Simulation summary

| Compound | Space group | Case | Method | Remark | Result |
|---|---|---|---|---|---|
| trigonal H6MgSr2 | P-3m1 | +2% [11-20] uniaxial strain, lateral dimensions fixed | mBEEF | - | strain energy per atom 1.141 meV atom⁻¹; uniaxial stress (tension positive) 1.710 GPa |
| rhombohedral Al8CoMo2Pt | R3 | -1.5% (10-10) biaxial strain | EAM (force field) | - | strain energy per atom 2.970 meV atom⁻¹; mean in-plane stress (negative in compression) -1.979 GPa |
| Y3IrAl3SnGe | P-6 | +1.5% uniaxial strain along [11-20] | MACE-MPA-0 (machine-learned potential) | - | strain energy per atom 1.278 meV atom⁻¹; uniaxial stress (tension positive) 1.293 GPa |
| rhombohedral AlAs4B3 | R3m | uniaxial strain ε = +2% along [1-100] | MACE-MPA-0 (machine-learned potential) | - | strain energy per atom 2.276 meV atom⁻¹; uniaxial stress (tension positive) 2.297 GPa |
| CoAg | R-3m | +1.6% biaxial strain in the (0001) plane | SevenNet-0 (machine-learned potential) | - | strain energy per atom 6.957 meV atom⁻¹; mean in-plane stress (negative in compression) 4.548 GPa |
| rhombohedral In3Rh4Sc | R-3m | +4.5% shear, axes [1-100] and [0001] | r2SCAN | - | strain energy per atom 6.694 meV atom⁻¹; shear stress component 2.839 GPa |
| UVC2 | Pnma | +1.5% uniaxial strain along [001] | PET-OMat-S (machine-learned potential) | - | strain energy per atom 2.575 meV atom⁻¹; uniaxial stress (tension positive) 4.761 GPa |
| InB3N2P2 | Pmm2 | -1.5% biaxial strain in the (010) plane | r²SCAN+rVV10 | - | strain energy per atom 12.58 meV atom⁻¹; mean in-plane stress (negative in compression) -9.658 GPa |
| tetragonal Co8Fe | I4/mmm | uniaxial strain ε = -1% along [100] | PET-OMat-S (machine-learned potential) | - | strain energy per atom 0.826 meV atom⁻¹; uniaxial stress (tension positive) -2.457 GPa |
| MgV2O2F8 | C2/m | -2% biaxial strain in the (001) plane | PET-OMAD-S+D3(BJ) (machine-learned potential) | - | strain energy per atom 2.892 meV atom⁻¹; mean in-plane stress (negative in compression) -1.710 GPa |
| alpha-zinc phosphide | - | uniaxial strain ε = +2.4% along [001] | PET-OMat-S+D3(BJ) (machine-learned potential) | - | strain energy per atom 2.318 meV atom⁻¹; uniaxial stress (tension positive) 1.744 GPa |
| tetragonal ordered Si0.5Ge0.5S2 | I-4 | -1% (100) biaxial strain | SevenNet-l3i5 (machine-learned potential) | - | strain energy per atom 0.856 meV atom⁻¹; mean in-plane stress (negative in compression) -0.560 GPa |
| tetragonal Au2InSb | P4/mmm | uniaxial strain ε = -0.5% along [100] | r2SCAN | doubtful: the k-mesh, or the interpolation on it, may be too coarse | strain energy per atom 0.082 meV atom⁻¹; uniaxial stress (tension positive) -0.211 GPa |
| pyrite-type palladium diselenide | - | +5.4% shear, axes [110] and [001] | r²SCAN+SOC | - | strain energy per atom 5.195 meV atom⁻¹; shear stress component 1.413 GPa |
| CuAu-ordered CuInS2 | P-4m2 | +0.5% uniaxial strain along [110] | MS2 | - | strain energy per atom 0.050 meV atom⁻¹; uniaxial stress (tension positive) 0.206 GPa |
| rhombohedral cupric oxide | R3m | +2.4% (0001) biaxial strain | SevenNet-0 (machine-learned potential) | - | strain energy per atom 5.016 meV atom⁻¹; mean in-plane stress (negative in compression) 2.971 GPa |